| Compound | Space group | System | Theory | Defect formation energy [eV] |
|---|---|---|---|---|
| TiV2O7 | Pa-3 | neutral missing oxygen atom (Va_{O}), site 24d at 0.06 0.69 0.4, O-rich | r²SCAN | 4.23 |
| AcNpN3 | R-3c | neutral missing actinium atom (VAc), Ac-rich | r²SCAN | 8.09 |
| SrMg(SO4)2 | R-3 | neutral missing strontium atom (VSr), Sr-rich | r²SCAN | 11.81 |
| antiferroelectric PbZrO3 | - | neutral missing oxygen atom (VO), site 4e at 0 0 0.3, O-rich | r²SCAN | 5.17 |
| D1a WNi4 | - | neutral missing nickel atom (VNi), Ni-rich | r²SCAN | 1.87 |
| Mn3Fe8Si5 | Pm-3m | neutral missing iron atom (VFe), Fe-rich | r²SCAN | 0.72 |
| Ca2RuO4 | Pbca | neutral missing oxygen atom (VO), site 8c at 0.19 0.2 0.53, O-rich | r²SCAN | 4.02 |
| NbCrP | Pnma | neutral Cr vacancy, Cr-rich | r²SCAN | 1.00 |
| Ba8RhPd5 | I-4 | neutral Ba vacancy, site 8g at 0.06 0.19 0.31, Ba-rich | r²SCAN | 1.47 |
| zinc-blende BeS | F-43m | neutral S vacancy, S-rich | r²SCAN | 5.39 |
| Cu2V2O7 | Fdd2 | neutral V vacancy, V-rich | r²SCAN | 11.24 |
| LaRu4B4 | P42/n | neutral B vacancy, B-rich | r²SCAN | 2.54 |
| TiRhSi | Pnma | neutral missing rhodium atom (VRh), Rh-rich | r²SCAN | 3.04 |
| scheelite-type ZrSiO4 | - | neutral missing zirconium atom (VZr), Zr-rich | r²SCAN | 17.34 |
| MgTa2O6 | P42/mnm | neutral O vacancy, site 8j at 0.3 0.3 0.32, O-rich | r²SCAN | 6.93 |
| BaAgAs | P6_3/mmc | neutral missing barium atom (VBa), Ba-rich | r2SCAN+rVV10 | 3.70 |
| Ti3Ru4Ge | Pmmm | neutral missing titanium atom (VTi), site 2r at 0 0.5 0.25, Ti-rich | r²SCAN | 3.91 |
| Co3GaAl2 | P4/mmm | neutral missing gallium atom (VGa), Ga-rich | r²SCAN | 2.31 |
| α-Ga2O3 | R-3c | neutral missing gallium atom (VGa), Ga-rich | r²SCAN | 9.68 |
| Pr2Zn6Ge3 | P-62m | neutral Zn vacancy, site 3g at 0.71 0 0.5, Zn-rich | r²SCAN | 0.50 |
| CaAuGa | Pnma | neutral Au vacancy, Au-rich | r²SCAN | 2.16 |
| Gd7YO12 | I2_12_12_1 | neutral missing gadolinium atom (VGd), site 4b at 0.25 0.78 0, Gd-rich | r²SCAN | 13.20 |
| Ba2FeWO6 | Immm | neutral missing barium atom (VBa), Ba-rich | r2SCAN+U | 5.92 |
| LaAl3(BO3)4 | R32 | neutral missing oxygen atom (VO), site 18f at 0.03 0.22 0.2, O-rich | r²SCAN | 6.73 |